Ba₂LaTaO₆ (space group R-3), Co_Ta, 1-in-4 replacement / DFT-PBEsol / net magnetic moment of the simulation cell (spin only): 2 μ_B / highest spin magnetic moment among all atomic sites: 1.353 μ_B
fergusonite gadolinium niobate, N_O (3-fold site), 1-in-16 replacement / DFT-r2SCAN (remark: doubtful: the run may have ended in a false, metastable or unconverged electronic or spin state) / net magnetic moment of the simulation cell (spin only): 29 μ_B
Ag2Al2S3Se (space group C2), P substituting for S (site 1 of 2), 1 in 12 / optB88-vdW / net magnetic moment of the simulation cell (spin only): 1 μ_B / highest spin magnetic moment among all atomic sites: 0.422 μ_B
orthorhombic iron disilicide, Ni_Si (site 2 of 2), 1-in-16 replacement / PBEsol+SOC (remark: doubtful: the moment doesn't fit the electron count, so bands are partly filled on this k-mesh) / net magnetic moment of the simulation cell (spin only): 1.568 μ_B / highest spin magnetic moment among all atomic sites: 0.535 μ_B / maximum absolute site-resolved orbital moment m_orb: 0.038 μ_B
H4CrO2Cl2 (space group C2/m), F substituting for O, 1 in 6 / DFT-HSE06 (remark: not the ground state) / net magnetic moment of the simulation cell (spin only): 13 μ_B
SrTi₂O₅ (space group C2), neutral Vac_Ti (site 1 of 3), 48-atom simulation cell / DFT-PBEsol / net magnetic moment of the simulation cell (spin only): 2 μ_B / highest spin magnetic moment among all atomic sites: 0.621 μ_B
zinc-blende beryllium telluride, Pd_Be, 1-in-27 replacement / r2SCAN+rVV10 (remark: doubtful) / net magnetic moment of the simulation cell (spin only): 2 μ_B
χ-WCo₃, vanadium substitutional on Co, 1-in-18 replacement / DFT-r2SCAN (remark: doubtful) / net magnetic moment of the simulation cell (spin only): 10.27 μ_B
Na₂SiTeO₆ (space group R3), Ta_Te, 1-in-4 replacement / TASK / net magnetic moment of the simulation cell (spin only): 0.996 μ_B / highest spin magnetic moment among all atomic sites: 0.142 μ_B
RbAlPH (space group P6₃mc), Si_P, 1-in-18 replacement / BEEF-vdW / net magnetic moment of the simulation cell (spin only): 1.003 μ_B / highest spin magnetic moment among all atomic sites: 0.221 μ_B
Ga₃NPAs (space group P3m1), neutral Vac_P (site 1 of 2), 48-atom simulation cell / r2SCAN+D3(BJ)-ATM (remark: doubtful: the moment doesn't fit the electron count, so bands are partly filled on this k-mesh) / net magnetic moment of the simulation cell (spin only): 1.178 μ_B / highest spin magnetic moment among all atomic sites: 0.114 μ_B
ilmenite cadmium metastannate, Cu_Cd, 1-in-8 replacement / DFT-r2SCAN / net magnetic moment of the simulation cell (spin only): 0.999 μ_B / highest spin magnetic moment among all atomic sites: 0.658 μ_B